{"compound": "Zr2InBi2", "space_group": "P4/mbm", "method": "r2SCAN+rVV10", "ε″ (interband, 3 eV)": 20, "ε″ (interband, 5 eV)": 10}
{"compound": "Ba₂Pt₂Ag", "space_group": "Immm", "method": "r²SCAN", "(ρλ)_max (worst transport axis) [×10⁻¹⁶ Ω m²]": 57.5}
{"compound": "C11H13FN2O5", "space_group": "P-1", "method": "r2SCAN + SOC", "VB spin splitting [meV]": 0.00, "valence-band spin-splitting coefficient α [eV Å]": 0.00, "magnitude of the conduction-band spin splitting [meV]": 0.00, "CB spin-splitting coefficient α [eV Å]": 0.00}
{"compound": "Y2InNpO8", "space_group": "Cmmm", "method": "HSE", "calculated minimum direct band gap [eV]": 2.87, "calculated electronic band gap Eg with SOC included [eV]": 2.49, "calculated minimum direct band gap with spin-orbit coupling [eV]": 2.51}
{"compound": "YFeRhSi2", "space_group": "I-4m2", "method": "r²SCAN", "Y-site Vzz [×10²¹ V/m²]": -4.37, "EFG asymmetry parameter η at the Y site": 0.01, "Fe-site Vzz [×10²¹ V/m²]": 2.19, "EFG asymmetry parameter η at the Fe site": 0.01, "Rh-site Vzz [×10²¹ V/m²]": 2.06, "EFG asymmetry parameter η at the Rh site": 0.14}
{"compound": "Y₂CoGa₄Ge₂", "space_group": "I4/mmm", "method": "r²SCAN", "(ρλ)_max (worst transport axis) [×10⁻¹⁶ Ω m²]": 71.3}
{"compound": "Ba₂ZnHfS₅", "space_group": "Cmc2₁", "method": "r2SCAN+rVV10", "DOS-weighted average of E − E_VBM over occupied S 3p states [eV]": -1.97}
{"compound": "C₂₂H₂₆CuF₆N₆O₂Si", "space_group": "P-1", "method": "r2SCAN+rVV10", "energy above the convex hull [meV/atom]": 207, "atomization energy per atom [eV atom⁻¹]": 4.85, "ρ_calc [g/cc]": 1.75}
{"compound": "TlFeVS₃", "space_group": "P2₁/m", "method": "r²SCAN", "energy above the convex hull [meV/atom]": 14, "atomization energy per atom [eV atom⁻¹]": 4.22, "ρ_calc [g/cc]": 5.37, "heat of formation with spin-orbit effects included [eV atom⁻¹]": -0.810}
{"compound": "Tl₂AgSn₃S₈", "space_group": "R3m", "method": "r2SCAN+rVV10", "N(EF) [per eV per atom]": 0.28}
{"compound": "KFeHBP2O9", "space_group": "P-1", "method": "r2SCAN+U", "elastic modulus c45 [GPa]": -2.9, "elastic modulus c46 [GPa]": -6.0, "elastic modulus c56 [GPa]": -7.5}
{"compound": "SrLaGaGe", "space_group": "Amm2", "method": "r²SCAN", "average interband ε₂ between 800 and 2500 nm": 19}
{"compound": "Rb2NaNi2F7", "space_group": "I4/mmm", "method": "r2SCAN+U", "average volume per atom [Å³/atom]": 14.5}
{"compound": "Ni2Pt6Ge", "space_group": "C2/m", "method": "r²SCAN", "mean atoms-in-molecules (AIM) basin volume for Ni [Å^3]": 10.0, "mean atoms-in-molecules (AIM) basin volume for Pt [Å^3]": 16.3, "mean atoms-in-molecules (AIM) basin volume for Ge [Å^3]": 11.3}
{"compound": "Ti₃V₅O₁₆", "space_group": "Cm", "method": "r2SCAN+U shifted to the HSE06 gap", "refractive index (589 nm, 30° from c)": 2.59, "principal refractive index at 589 nm (30° from a)": 2.70, "refractive index n along [010] at λ = 589 nm": 2.71}
{"compound": "MgRh₅", "space_group": "Cmmm", "method": "r²SCAN", "smallest rhodium–rhodium separation d_min [Å]": 2.65, "distance between the nearest magnesium and rhodium atoms [Å]": 2.69}